DFT results

1. Mo4CoGaS8 (F-43m): hybrid DFT (HSE06) computed band gap Eg 0.00 eV
2. AuBiOSe (P4/nmm): DFT (PBEsol) volume 18.5 Å3/atom
3. MnAg2I6 (Fm-3m, cubic): MS1 magnetic moment 0.34 μB/atom
4. GaAlZnFeSc4 (R3m, rhombohedral): MVS DOS within ~0.2 eV of EF 0.459 states/eV per atom